DFT-HSE06 gives monoclinic C₄H₁₂CuN₂O₆ [C2/c, No. 15] a theoretical min. direct gap of 4.24 eV.
DFT-HSE06 predicts that Y-211 (Y-211) has a theoretical min. direct gap of 3.78 eV.